First-principles data

Sc3Zr4N8 in C2/m, no. 12, V_N^0, N-rich; r²SCAN; energy of formation 2.6 eV